a slab model of the monoclinic ZrO₂ (001) surface (P21/c, free-standing, 6 cation layers) (p(2×1), clean surfaces, 1 substitutional Ca at Zr sites with 1 O vacancy per 54 Å² cell, dopants in the middle of the film) was studied in PBEsol on r²SCAN+rVV10 geometries (remark: not checked against measurements; the doped film is only metastable), where its dopant solution energy per Ca atom, rock-salt CaO consumed and monoclinic ZrO₂ released equals 0.985 eV per Ca and its absolute value of the change in the vacuum potential jump on dopant incorporation equals 0.41 eV.